Calculated properties

r2SCAN on HSE06 geometries gives a defect pair of a Mn substitutional on Ga and F in an interstitial position in hexagonal gallium(III) nitride (charge +1, spin 1, about Cs symmetry, nucleus: Mn with 1 F at 1.85 Å and 4 N at 1.87 to 1.91 Å, part of the defect and with the most spin) (remark: transition-metal guests' couplings missed their lab check; may be spin-contaminated; the orbital term is left out, and may be large) an isotropic ⁵⁵Mn hyperfine coupling a of -66.3 MHz and an axial ⁵⁵Mn hyperfine coupling b (A∥ = a + 2b) of 8.48 MHz.